{"compound": "LaInO", "space_group": "P4/nmm", "method": "DFT (r2SCAN)", "dNN(La–O) [Å]": 2.37, "In–In nearest-neighbor distance [Å]": 3.17}
{"compound": "Ca₂SiS₄ (calcium thiosilicate)", "space_group": "Pnma", "system": "interstitial H atom", "method": "r2SCAN with HSE06 band edges", "(−/+) CTL above the VBM [eV]": 2.32, "(−/+) CTL below the CBM [eV]": 1.93}